Relaxed structures from a DFT study of an extra B atom in amorphous Ti37Al27C36

They can include metastable forms, forms that only their symmetry keeps from distorting, and reference structures, such as a clean host or a free molecule. Many lattices were held, and may come from another functional. Learned potentials proposed many of the starting structures, and made any amorphous part.

A cell of the glass with one added B atom (30 Al, 1 B, 40 C and 40 Ti atoms), relaxed in r2SCAN:
111
Lattice="11.3664 -0.0949 0.0507 -0.0929 10.8277 -0.1301 0.0489 -0.1298 11.0507" pbc="T T T"
Al 0.116 8.789 -0.053
Al 2.304 10.429 -0.073
Al 2.725 7.612 -0.049
C 10.276 1.82 0.148
Al 8.486 9.074 0.09
Al 6.585 0.864 0.214
Al 9.387 3.866 0.346
Al 9.621 6.656 0.303
Al 2.196 2.349 0.489
Ti 6.854 3.817 0.895
Al 4.827 8.935 1.018
C 5.5 2.286 1.184
Al 8.799 1.397 1.505
Ti 7.042 7.019 1.555
C 5.557 5.273 1.671
Ti 0.648 6.711 1.685
Ti 4.367 0.634 1.789
Ti 11.202 0 1.866
Ti 11.162 2.857 1.994
C 0.235 8.904 2.003
Ti 4.273 3.552 2.15
Ti 2.319 9.081 2.215
Ti 7.017 10.01 2.301
Ti 4.044 6.643 2.419
C 9.157 10.541 2.504
C 5.895 8.289 2.589
Ti 9.646 8.457 2.63
Al 2.075 4.669 2.697
Al 2.197 1.667 2.848
C 0.134 4.839 2.841
Al 6.419 2.177 3.028
C 1.979 7.071 3.186
C 0.284 1.493 3.337
Al 8.653 3.409 3.321
C 5.81 0.391 3.417
Al 8.898 6.014 3.433
C 2.942 10.749 3.443
Ti 6.204 5.108 3.606
C 10.411 4.382 3.792
C 8.576 9.967 3.767
Ti 4.67 9.53 3.941
C 5.131 3.353 4.079
Al 0.543 8.553 4.054
Ti 9.799 0.931 4.354
C 4.782 6.514 4.378
C 10.213 7.327 4.414
C 2.506 9.668 4.367
Ti 0.657 6.024 4.522
Ti 7.026 7.826 4.504
Ti 4.28 1.431 4.58
Ti 0.777 3.183 4.582
Ti 1.118 0.29 4.853
C 8.186 2.136 4.904
Ti 2.96 7.59 4.951
Ti 3.539 4.368 5.106
Ti 7.012 0.1 5.191
C 5.033 7.741 5.169
C 10.655 4.429 5.326
B 7.516 5.619 5.518
Ti 9.568 9.147 5.559
Ti 6.669 3.458 5.651
C 2.212 1.804 5.809
C 5.054 0.013 6.035
C 2.014 6.025 6.033
Ti 9.728 6.142 6.119
C 10.706 0.173 6.19
C 7.467 9.023 6.207
C 7.812 1.691 6.337
C 2.032 3.146 6.3
Ti 5.262 5.945 6.368
Ti 9.363 3.252 6.505
C 3.223 5.812 6.661
Ti 5.429 8.93 6.785
Ti 3.232 0.161 6.945
C 5.151 3.712 6.939
C 8.041 4.935 6.898
Al 0.788 7.576 6.949
Ti 0.667 4.677 7.148
Ti 0.435 1.825 7.16
Al 5.62 1.639 7.254
Ti 7.596 7.14 7.327
Al 9.071 0.438 7.351
C 8.352 9.244 7.379
Al 0.334 10.049 7.417
C 10.825 6.346 7.926
Ti 3.326 3.488 7.982
C 10.579 3.214 8.17
C 5.692 6.882 8.173
C 4.049 1.422 8.516
Ti 6.286 4.499 8.593
Ti 9.805 8.137 8.65
Al 2.585 8.871 8.629
Ti 3.576 6.229 8.678
Ti 9.419 4.958 8.769
C 1.804 4.765 8.975
Al 7.481 10.006 9.05
Al 2.143 1.169 9.164
Al 9.338 2.032 9.334
Al 4.611 10.656 9.42
C 4.419 4.5 9.622
Ti 0.636 6.316 9.602
Al 5.267 8.188 9.59
Ti 0.433 3.442 9.827
C 6.818 2.88 9.886
C 8.033 3.546 9.871
Al 7.527 6.689 9.909
Al 11.058 0.091 10.066
Ti 4.867 2.525 10.232
C 10.787 4.967 10.738
Al 2.756 4.661 10.838
Al 5.178 5.835 10.933

A cell of the glass after its guest was taken out (30 Al, 40 C and 40 Ti atoms), relaxed in r2SCAN:
110
Lattice="11.3664 -0.0949 0.0507 -0.0929 10.8277 -0.1301 0.0489 -0.1298 11.0507" pbc="T T T"
Al 0.081 8.789 -0.059
Al 2.293 10.433 -0.065
Al 2.707 7.607 -0.044
Al 8.55 9.11 0.079
Al 6.609 0.92 0.184
C 10.293 1.806 0.174
Al 9.581 6.658 0.291
Al 9.412 3.863 0.368
Al 2.221 2.361 0.497
Ti 6.883 3.825 0.92
Al 4.793 8.993 0.962
C 5.513 2.313 1.196
Al 8.792 1.427 1.525
Ti 7.002 7.07 1.489
C 5.584 5.3 1.67
Ti 0.582 6.72 1.694
Ti 11.182 0.009 1.844
Ti 4.382 0.665 1.776
Ti 11.172 2.854 2.01
C 0.228 8.902 2.003
Ti 4.261 3.567 2.155
Ti 2.296 9.07 2.214
Ti 6.99 10.048 2.257
Ti 4.098 6.686 2.404
C 5.832 8.329 2.53
C 9.12 10.543 2.487
Ti 9.635 8.48 2.602
Al 2.106 4.778 2.724
Al 2.181 1.608 2.818
C 0.157 4.802 2.882
Al 6.418 2.218 3.063
C 1.978 7.021 3.161
C 0.281 1.474 3.345
Al 8.89 6.039 3.259
C 5.795 0.425 3.415
Al 8.643 3.434 3.421
C 2.923 10.738 3.452
Ti 6.229 5.098 3.572
C 10.46 4.304 3.833
C 8.535 9.95 3.75
Ti 4.648 9.552 3.944
C 5.128 3.377 4.091
Al 0.509 8.537 4.064
Ti 9.782 0.913 4.326
Ti 7.024 7.969 4.343
C 2.471 9.633 4.343
C 4.829 6.501 4.388
C 10.135 7.28 4.385
Ti 0.608 6.008 4.542
Ti 4.251 1.468 4.567
Ti 0.868 3.164 4.57
Ti 1.106 0.281 4.872
Ti 2.946 7.567 4.924
C 8.181 2.107 4.954
Ti 7.003 0.121 5.147
Ti 3.578 4.41 5.103
C 5.048 7.74 5.154
C 10.679 4.313 5.348
Ti 9.554 9.118 5.551
Ti 6.823 3.624 5.743
C 2.228 1.786 5.812
C 5.06 0.017 6.025
C 1.978 6.041 6.031
Ti 9.653 5.986 6.075
C 10.651 0.253 6.202
C 7.478 8.952 6.15
C 2.099 3.142 6.298
C 7.729 1.717 6.376
Ti 5.176 5.98 6.412
Ti 9.415 3.129 6.589
C 3.189 5.861 6.664
Ti 5.476 8.932 6.746
C 5.191 3.751 6.92
Al 0.693 7.573 6.893
Ti 3.256 0.194 6.977
C 8.132 4.795 7.081
Al 5.641 1.695 7.193
Ti 0.512 1.829 7.203
Ti 0.685 4.669 7.169
Ti 7.59 6.987 7.249
Al 9.004 0.402 7.385
C 8.283 9.18 7.357
Al 0.295 10.058 7.385
C 10.781 6.311 7.899
Ti 3.385 3.497 7.977
C 10.646 3.193 8.23
C 5.744 6.861 8.217
C 4.107 1.438 8.514
Ti 6.337 4.507 8.6
Ti 9.754 8.093 8.604
Al 2.53 8.864 8.623
Ti 3.543 6.213 8.701
Ti 9.444 4.916 8.821
C 1.821 4.782 8.989
Al 7.418 9.879 9.061
Al 2.203 1.207 9.191
Al 9.37 2.011 9.365
Al 4.613 10.673 9.447
C 4.433 4.498 9.622
Ti 0.624 6.33 9.591
Al 5.157 8.183 9.567
C 6.848 2.858 9.917
Ti 0.471 3.451 9.865
C 8.061 3.527 9.919
Al 7.485 6.782 9.852
Al 11.14 0.119 10.077
Ti 4.888 2.546 10.244
C 10.801 4.984 10.77
Al 2.777 4.668 10.854
Al 5.186 5.833 10.918
